Simulation summary

According to r2SCAN-D4/SMD//B3LYP-D4 with 12 explicit outer waters, the aqueous equilibrium [TaO(OH)4(H2O)]⁻ + C4H6O5 ⇌ [Ta(C4H3O5)(OH)3]⁻ + 3 H2O (ligand, in any protonation state: L-malate) (remark: not checked against measurements, and ωB97M-V/SMD's mean absolute error on binding constants is 2.5 log units) has a logarithm of the equilibrium constant (log_10 K) at 25 °C of 12.3.